DFT results

Calculations on VAlO3 [No. 11] with vdW-DF2 (remark: not the ground state; doubtful: the gap is so narrow that the bands may be inverted) yield a direction-averaged hole mass mh (harmonic mean) of 1.893 mₑ. Calculations on a neutral vacancy on the Mg sublattice in Mg2Hf2Zr [No. 139] (25-site supercell, all Δμ = 0 relative to the elemental phases) with r2SCAN+SOC (remark: doubtful: it includes the strain energy of another functional's geometry) yield an energy of formation of 1.55 eV. Calculations on Ta2Ge [No. 62] with DFT (LDA) yield a density of states within about 0.4 eV of the Fermi energy of 0.395 states/eV per atom. Calculations on a neutral vacancy on the Se sublattice (2-fold site) in PbSe3 [No. 62] (Pb-rich limit, 32-atom supercell) with DFT (r2SCAN) yield an energy of formation of 0.28 eV.